With rVV10, we obtain for a sheet of monoclinic Hf$_{2}$TiS$_{5}$Se (Cm, monoclinic) (1 layer thick) an electron affinity of 5.60 eV.